An Al atom (bonded to 3 H and N) of intact adsorbed AlH3(NMe3) on Ir(111), with a quarter layer of O in fcc hollows (2×2) (coverage 0.98 per nm²) was studied in r²SCAN ΔSCF on r²SCAN+rVV10 geometries (remark: not checked against measurements; at best metastable, as a reacted form is lower), where its core-level Al 2p3/2 binding-energy shift (relative to Al bonded to 3 H and N in gaseous AlH3(NMe3), after adding the adsorbate-free surface's work function) equals -0.86 eV, its initial-state part of the Al 2p3/2 shift (relative to Al bonded to 3 H and N in gaseous AlH3(NMe3), after adding the adsorbate-free surface's work function) equals 0.15 eV and its final-state (screening) part of the Al 2p3/2 shift (relative to Al bonded to 3 H and N in gaseous AlH3(NMe3), after adding the adsorbate-free surface's work function) equals -1.01 eV.
The Ga-N pair (Ga_Al–N_i) in AlN (charge +2, spin 1/2, about C1 symmetry, nucleus: Al with 4 N at 1.83 to 1.95 Å, 2.79 Å from the atom with the most spin) was studied in PBEsol on HSE06 geometries (remark: the isotropic part lacks core polarization), where its isotropic ²⁷Al HFCC equals 53.9 MHz and its ²⁷Al anisotropic hyperfine constant b (A∥ = a + 2b) equals 8.81 MHz.
Sc substituting for Si at the 30° Si-core basal Shockley partial in SiC (P63mc) (4H polytype, Burgers vector 1/3⟨1-100⟩, line along ⟨11-20⟩, glide plane (0001), core structure: glide set, with its core atoms paired along the line, one defect per 12.3 Å of line) was studied in r2SCAN (remark: this method missed its lab check in Si), where its binding energy to the dislocation (positive = attractive) at a Fermi level 0.44 eV above the VBM equals 2.14 eV and its binding energy to the dislocation (positive = attractive) at a Fermi level 2.44 eV above the VBM equals 1.03 eV.
Sb on Al's site in rhombohedral LaAlO3 (R-3c) (charge +2) was studied in r2SCAN (remark: such values missed their lab check, which had only other elements), where its initial-state La 3d core-level binding-energy shift relative to the perfect crystal, averaged over 8 atoms 3.4 Å from the defect center equals 0.25 eV and its initial-state Al 2p core-level binding-energy shift relative to the perfect crystal, averaged over 3 atoms 3.8 Å from the defect center equals 0.30 eV.
The reaction Al* + F* + Hacnac(g) → Al(acnac)* + HF(g) (acnac = 4-iminopent-2-en-2-olate) at the added Al atom (originally bonded to 5 F) on α-AlF3(01-12) with one added AlF3 unit (1.92 nm² cell) was studied in r²SCAN+rVV10 (remark: not checked against measurements; a state may be metastable), where its energy change on ligand uptake equals -0.50 eV.
Cu(111): cyclo[CCH(O)CHCHCH]* → cyclo[CCHCHCHCH]* + O* was studied in r²SCAN+rVV10//rev-vdW-DF2 (remark: not checked against measurements), where its reaction energy with each species adsorbed separately equals -0.41 eV.
Within r²SCAN+rVV10, one N2 molecule in amorphous As2Se3 (at one cell's lowest site, centred 2.76 Å from the nearest atom of the undisturbed glass, closest contact N to Se 3.13 Å) (remark: not checked against measurements; a learned potential made the glass) is found to have a solution energy (relative to the free gas, negative if bound) of 0.03 eV and a change in zero-point energy on dissolution of 0.04 eV.
The reaction Hf* + F* + Al(CH3)3(g) → Hf(CH3)* + AlF(CH3)2(g) at a top Hf atom (originally bonded to 6 F) on HfF4(-111) (1.78 nm² cell) was studied in RPBE//r²SCAN+rVV10 (remark: not checked against measurements), where its energy change on ligand uptake equals 0.33 eV.
The etch step (*Ge)(*GeH)2Ge• + XeF2(g) → (*Ge)(*GeH)2GeF + XeF(g) (the dangling bond taking F from XeF2) on Ge(110):H (1 H per top Ge) (1.36 nm² surface cell) was studied in HSE06-D3(BJ)//r²SCAN+rVV10 (remark: its k-points omit Γ, so the gap may be too wide), where its calculated band gap of the thin slab before the reaction step, including surface states equals 1.14 eV, its slab HOMO energy vs. vacuum before the reaction step equals -5.04 eV and its vacuum-referenced lowest unoccupied eigenvalue of the slab prior to the step equals -3.90 eV.
Within LAK on r²SCAN geometries, a Zn atom (neighbours O at 1.91, 1.96 and 2.02 Å; H at 1.67 Å; nearest metal Zn at 2.88 Å; 1.67 Å from the defect) at an O vacancy with one H 2.4 Å away (charge -1; as H on metal; the missing O was bonded to 2 In, 1 Ga and 1 Zn; the metals nearest to the vacant site are In at 1.7 Å, Ga at 1.9 Å, Zn at 2.3 Å, In at 2.6 Å and Zn at 3.4 Å) in amorphous mixed oxide of indium, gallium and zinc in the atomic proportions 1:3:6 (remark: such values missed their lab check; a learned potential made the glass; it may ionize in a larger cell; metals trap two of the electrons, and in HSE06 such forms are almost never as stable as charge +1) is found to have a ⁶⁷Zn quadrupolar coupling constant C_Q of -18.1 MHz and a η (EFG) of 0.39.
Within LAK ΔSCF on r²SCAN geometries, an In atom (neighbours O at 2.00, 2.11, 2.13, 2.30 and 2.36 Å; nearest metal Ga at 3.03 Å; 2.39 Å from the defect) at an O vacancy (charge +2; the missing O was bonded to 2 In and 2 Ga; nearest metals Ga at 2.2 Å, In at 2.4 Å, In at 2.5 Å, Ga at 3.0 Å and Ga at 3.3 Å) in amorphous mixed oxide of indium, gallium and zinc in the atomic proportions 2:3:1 (remark: not checked against measurements; a learned potential made the glass; without the cell's charged background, about 0.2 eV higher per unit of positive charge) is found to have an In 3d binding energy relative to the average for indium in the defect-free film of 0.81 eV.
the hcp Ru (20-21)[1-210] symmetrical tilt grain boundary containing S (solute coverage of 1.39 nm⁻²) was studied in RPBE (remark: the same calculation in r2SCAN missed its lab check), where its E_seg at the most stable site (reference: most stable site in bulk Ru, negative = bound) equals -1.43 eV.
Within LAK on r²SCAN geometries, an O atom (bonded to 1 Ga and 3 Zn; 2.95 Å from the defect) at an O vacancy (charge +2; the missing O was bonded to 1 Ga and 3 Zn; nearest metals Zn at 2.3 Å, Zn at 2.4 Å, Zn at 2.5 Å, Ga at 3.1 Å and Zn at 3.4 Å) in non-crystalline Ga-Zn oxide of metal composition Ga:Zn = 1:5 (remark: such values missed their lab check; a learned potential made the glass; includes a lasting rearrangement of the glass) is found to have a C_Q (e²qQ/h) of ¹⁷O of 4.17 MHz.
A Ga atom (bonded to 4 O; to 5 O without the defect; 2.55 Å from the defect) at an O vacancy (charge +2; the missing O was bonded to 2 Ga and 1 Zn; nearest metals Zn at 1.7 Å, Ga at 2.2 Å, Ga at 2.6 Å, Ga at 3.1 Å and Zn at 3.1 Å) in non-crystalline Ga-Zn oxide of metal composition Ga:Zn = 2:1 was studied in r2SCAN (remark: not checked against measurements; a learned potential made the glass; includes a lasting rearrangement of the glass; without the cell's charged background, about 0.2 eV higher per unit of positive charge; with the core hole its sign may differ), where its Ga 1s XPS binding energy shift (initial-state approximation) referenced to the mean of all Ga sites in the defect-free film equals 0.10 eV and its initial-state chemical shift of the Ga 1s XPS binding energy from the same atom's defect-free value equals 0.12 eV.
The vacancy-H pair (v_In–H_i) in InP (charge -1, spin 1/2, about Cs symmetry, nucleus: H with 1 P at 1.42 Å, part of the defect, 3.41 Å from the atom with the most spin) was studied in DD-PBE0 on HSE06 geometries, where its A_iso(¹H) equals 0.61 MHz, its T(¹H) (A∥ = A_iso + 2T) equals 1.78 MHz and its integrated spin magnetization in the atom's Voronoi volume equals 0.012 electrons.
gaseous ZnEt(OSiMe3) (name: ethyl(trimethylsiloxo)zinc) was studied in G0W0@ωB97X-D3(BJ)//ωB97X-D3(BJ) (remark: not checked against measurements), where its E_B of occupied level 14 (numbered from the HOMO, degenerate levels grouped) equals 17.1 eV, its E_B of occupied level 15 (numbered from the HOMO, degenerate levels grouped) equals 17.4 eV, its E_B of occupied level 16 (numbered from the HOMO, degenerate levels grouped) equals 20.2 eV, its E_B of occupied level 17 (numbered from the HOMO, degenerate levels grouped) equals 21.8 eV, its E_B of occupied level 18 (numbered from the HOMO, degenerate levels grouped) equals 22.7 eV and its E_B of occupied level 19 (numbered from the HOMO, degenerate levels grouped) equals 24.0 eV.
An Al atom (bonded to 4 O at 1.75 to 1.84 Å; 1.9 Å from the defect's centre; 0.9 Å into the amorphous Al2O3 from the interface) at an O vacancy (charge 0; 0.1 Å into the amorphous Al2O3 from the interface) in a stack of Al2O3 (amorphous) on In2O3(001) (bixbyite) was studied in r²SCAN ΔSCF on HSE06 geometries (remark: atoms' shifts narrowly missed their lab check; one small model of the interface; includes a wider rearrangement of the stack; the frozen core made Al's shifts 12% off in test molecules), where its ΔE_B(Al 2p) relative to the same atom in the defect-free system equals 0.06 eV.
The Ga-Nb pair (Ga_Zr–Nb_Zr) in monoclinic ZrO2 (charge state -1, total spin 1/2, approximate point group C1) was studied in HSE06, where its integrated spin density summed over all Ga sites equals 0.01 electrons, its integrated spin density summed over all Nb sites equals 0.77 electrons, its integrated spin density summed over all O sites equals 0.18 electrons and its integrated spin density summed over all Zr sites equals 0.05 electrons.
Within DD-r²SCAN, the Mg-Ti pair (Mg_Si–Ti_Si) in beta-Si3N4 (P63/m) (total magnetic moment 1 μB for q = -1 and 0 μB for q = -2) (remark: such values missed their lab check) is found to have a photon energy of vertical emission on electron capture at charge -1, if radiative of 4.03 eV, a vertical photoionization energy for electron emission from charge state -2 of 5.92 eV, an E_em for hole capture at q = -2 (vertical, if radiative) of 1.03 eV and a vertical photoionization energy for hole emission from charge state -1 of 2.92 eV.
Within HSE06 ΔSCF on r²SCAN+rVV10 geometries, a C atom (in a molecule with no bond to the surface; bonded to H, 2 C and Hf; one of 8 alike) of intact adsorbed Hf(MeCp)2Me(OMe) on α-cristobalite SiO2(101) slab with single (Q3) silanols at a coverage of 4.9 nm⁻² (adsorbate coverage of 0.61 per nm²) (remark: not checked against measurements) is found to have a core-level C 1s binding-energy shift (relative to C bonded to H, 2 C and Hf in gaseous Hf(MeCp)2Me(OMe), a mean over 8 such atoms) of 0.18 eV.
Pt migration by the vacancy mechanism in Ta2C (P-3m1) (on Ta's site, paired with a vacancy of Ta, rich limits set by the pure elements or spontaneous vacancies, ignoring other compounds) was studied in optB86b-vdW on r²SCAN geometries (remark: the same calculation in r2SCAN missed its lab check; diffusion in real samples may be far faster), where its E_a for diffusion, equilibrium c_v, Ta-rich equals 7.27 eV and its E_a for diffusion, equilibrium c_v, C-rich equals 6.27 eV.
interstitial Cl in the subsurface of Si-terminated TaSi2(10-12) (1.0 Cl nm⁻², minimum-energy subsurface site no deeper than 2.15 Å) was studied in RPBE on rescaled rev-vdW-DF2 geometries (remark: the same calculation in rev-vdW-DF2 missed its lab check on pure metals; a host atom moved far off its site; metastable, as a structure with a displaced host atom lies over 1 eV lower; reference state: a host atom moved far off its site), where its ΔE relative to on-surface Cl equals 6.69 eV.
A Mn substitutional on Ga (Mn_Ga) in β-Ga2O3 (octahedral Ga site, charge state +1, 3 unpaired electrons, no free-carrier scattering, direction-averaged) was studied in HSE06 (partly with r²SCAN force constants) + T-matrix and Boltzmann transport (remark: the same calculation in r2SCAN missed its lab check on dopants that give free carriers; the defect's scattering is probably a little low; leaves out scattering by the defect's spin or reorientation), where its lattice thermal conductivity κ_L (300 K, 1e17 defects/cm³) equals 16.2 W/(m·K), its κ_L at 300 K with 1 × 10¹⁸ defects/cm³ equals 16.2 W/(m·K), its lattice thermal conductivity (LTC) with 1 × 10^19 defects/cm^3 at T = 300 K equals 16.2 W/(m·K), its k_ph (300 K, defect conc. 1e20 cm⁻³) equals 15.5 W/(m·K) and its phononic thermal conductivity at 300 K with 1 × 10²¹ defects per cubic centimetre equals 12.1 W/(m·K).
Within ωB97M-V//ωB97X-D3(BJ), the gas-phase dissociative electron attachment e⁻ + PdMe2(PMe3) → PdMe(PMe3)⁻ + CH3 (remark: not checked against measurements) is found to have a minimum energy thermochemically required for the reaction at 0 K of 0.62 eV.
Within PBEsol, polar orthorhombic (Pca21) HfO2 with Sn on 6.25% of the cation sites ((001) film at 0% biaxial strain, one quasi-random Hf30Sn2O64 cell, uniform polarization reversal through the tetragonal structure) (remark: the same calculation in r2SCAN+rVV10 missed its lab check; real films switch at far lower fields) is found to have an intrinsic coercive field from the maximum slope of the switching path, forward of 19.3 MV/cm and an intrinsic E_c from the steepest slope of the path (backward) of 18.5 MV/cm.
An O atom (bonded to 3 Hf at 2.06 to 2.17 Å; 2.7 Å from the defect's centre; 4.7 Å into the monoclinic HfO2(010) from the electrode's outer plane) at Ti on Hf's site (2.9 Å into the monoclinic HfO2(010) from the electrode's outer plane) in a stack of monoclinic HfO2(010) slab contacted on both sides by TiN(001), with a surplus of 7.5 O atoms nm⁻² was studied in r²SCAN ΔSCF (remark: atoms' shifts narrowly missed their lab check; one small model of the interface; the oxide's binding energies are probably too high), where its O 1s XPS peak position in binding energy (E_F = 0, calibrated to one measured peak) equals 530.26 eV.
Interstitial Pd in zinc-blende ZnS (F-43m) was studied in r²SCAN with HSE06 band edges (remark: a lower state may be missing), where its zero-phonon line energy E_ZPL for capture of an electron by the defect with charge +1 equals 2.45 eV, its relaxation energy for electron capture in charge state +1 equals 0.84 eV and its spectral width of the emission at T = 300 K (e⁻ capture, initial q = +1) equals 0.50 eV.
Within PBEsol, the band of the antisymmetric Si-H stretch of SiH2 bonded to two Si (one mode per cell) at the reacting site after the step Si2H6(g) → Si2H5* + H* (at the two atoms of one dimer (bare Si and bare Si)) on clean Si0.5Ge0.5(001) with the 2×1 reconstruction (cell area 2.5 nm²) (remark: the product may have lower forms) is found to have a mean bond length ⟨r⟩ of the stretching bonds of 1.503 Å.
W on C's site in C (Fd-3m) (net spin 2 μB at charge 0 and 1 μB at charge -1) was studied in r2SCAN (remark: this method missed its lab check), where its (-1/0) defect level above the top of the valence band equals 3.74 eV and its (-1/0) defect level below the bottom of the conduction band equals 0.62 eV.
Within HSE06 (partly with r²SCAN force constants) + T-matrix and Boltzmann transport, a Ba substitutional on Zn (Ba_Zn) in ZnO (neutral, defect concentration 1 × 10²⁰ cm⁻³) (remark: the same calculation in r2SCAN missed its lab check) is found to have a mean phonon-defect scattering rate at 1.5 THz (force-constant perturbation only) of 18 ns⁻¹, a mean phonon-defect scattering rate at 2 THz (force-constant perturbation only) of 130 ns⁻¹, a mean phonon-defect scattering rate at 3 THz (force-constant perturbation only) of 59 ns⁻¹ and a mean phonon-defect scattering rate at 4 THz (force-constant perturbation only) of 45 ns⁻¹.
Within TASK on r²SCAN geometries, MgZnO2 (Pmc21) with Si on 6.25% of the Zn sites (1.3×10²¹ cm⁻³) (ordered alloy, periodic array of neutral dopants, at the undoped r2SCAN lattice, no spin-orbit coupling) (remark: not checked against measurements) is found to have a Fermi level position above the CBM of 1.473 eV.
Sb substituting for Si at the coincidence interface of C54 TiSi2(001) with Ti-terminated TiN(111) (one solute atom per 1.38 nm², matched at 7:19 surface cells, rotated by 4.2°, TiN strained by -3.1% and -3.6%, with a the shortest axis and c the longest) was studied in r2SCAN (remark: this method missed its lab check; an idealized interface, with no sites tried inside the TiN; may not be fully relaxed; the host has moments that may be an artifact; the interface was relaxed in a higher electronic state; the conductor would break within itself first), where its Rice-Wang strengthening energy per solute atom (positive = strengthening, negative = embrittling), solute remaining on the TiSi2 surface equals -1.06 eV and its segregation-induced change in W_sep per unit area (solute staying on the TiSi2 fracture surface) equals -0.12 J/m^2.